r²SCAN, quasi-harmonic to first order run on tetragonal magnesium hydride finished: r²SCAN orientation-averaged coefficient of linear thermal expansion at room temperature = 8.0 ×10⁻⁶ K⁻¹, mean linear CTE (300–1000 K, r2SCAN) = 14.3 ×10⁻⁶ K⁻¹, Grüneisen γ (300 K, r²SCAN) = 0.60
r²SCAN+D4, quasi-harmonic to first order run on lutetium oxyhydroxide (LuO(OH)) (space group Pmn21) finished: r²SCAN orientation-averaged coefficient of linear thermal expansion at room temperature = 7.2 ×10⁻⁶ K⁻¹, mean linear CTE (300–1000 K, r2SCAN) = 9.2 ×10⁻⁶ K⁻¹, Grüneisen γ (300 K, r²SCAN) = 1.04, αV BT (300 K, r²SCAN) = 2.57 MPa/K